r²SCAN run on Gd3Sb5O12 (I-43m) finished: theoretical density = 6.55 g/cc, energy relative to competing phases = -43 meV per atom, E_coh per atom = 5.31 eV/atom
r2SCAN+rVV10 run on Ce(AsO4)F (Pnma, no. 62) finished: theoretical density = 4.86 g/cc, energy relative to competing phases = -46 meV per atom, E_coh per atom = 5.43 eV/atom